HSE06 on r²SCAN geometries gives an In atom (neighbours O at 2.07, 2.11 and 2.12 Å; nearest metal Ga at 2.96 Å; 1.72 Å from the defect) with the most spin in its sphere at an O vacancy with one H 4.1 Å away (charge 0; as H on metal; the missing O was bonded to 1 In and 2 Ga; the metals nearest to the vacant site are In at 1.7 Å, Ga at 2.3 Å, Zn at 2.3 Å, Zn at 3.8 Å and Ga at 3.8 Å) in low-density non-crystalline InGaZnO₄ (mass density 4.75 g/cm³) (remark: not checked against measurements; a learned potential made the glass; this method's Ga and In couplings were 30 to 70% too small in two measured radicals; the isotropic part lacks core polarization; this form is never the stable one in HSE06) a ¹¹⁵In Fermi contact hyperfine coupling of 5619 MHz, a smallest-magnitude principal value of the ¹¹⁵In hyperfine tensor of 5515 MHz, a second-strongest principal hyperfine coupling to the indium-115 nucleus of 5519 MHz and an A_max(¹¹⁵In) (hyperfine principal value of largest magnitude) of 5822 MHz.
r2SCAN gives an In atom (neighbours O at 2.07, 2.09, 2.09, 2.16 and 2.59 Å; nearest metal Ga at 3.04 Å; 1.97 Å from the defect) at an O vacancy (charge +1; the missing O was bonded to 1 In and 2 Ga; nearest metals Ga at 1.8 Å, In at 2.0 Å, Ga at 2.2 Å, Zn at 3.0 Å and In at 3.2 Å) in amorphous In-Ga-Zn-O (In:Ga:Zn = 2:3:1) (remark: not checked against measurements; a learned potential made the glass; this method's Ga and In couplings were 30 to 70% too small in two measured radicals; the isotropic part lacks core polarization; this form is never the stable one in HSE06) a ¹¹⁵In Fermi contact hyperfine coupling of 773 MHz, a smallest-magnitude principal value of the ¹¹⁵In hyperfine tensor of 726 MHz, a second-strongest principal hyperfine coupling to the indium-115 nucleus of 735 MHz and an A_max(¹¹⁵In) (hyperfine principal value of largest magnitude) of 860 MHz.
r2SCAN gives an In atom (neighbours O at 2.06, 2.09, 2.10, 2.20 and 2.26 Å; nearest metal Ga at 3.08 Å; 4.66 Å from the defect) at an O vacancy (charge +1; the missing O was bonded to 1 In and 2 Ga; nearest metals Ga at 1.6 Å, In at 2.1 Å, Ga at 2.8 Å, In at 3.4 Å and Ga at 3.5 Å) in amorphous In-Ga-O with In:Ga = 1:1 (remark: not checked against measurements; a learned potential made the glass; this method's Ga and In couplings were 30 to 70% too small in two measured radicals; the isotropic part lacks core polarization) a ¹¹⁵In Fermi contact hyperfine coupling of 150 MHz, a smallest-magnitude principal value of the ¹¹⁵In hyperfine tensor of 147 MHz, a second-strongest principal hyperfine coupling to the indium-115 nucleus of 148 MHz and an A_max(¹¹⁵In) (hyperfine principal value of largest magnitude) of 155 MHz.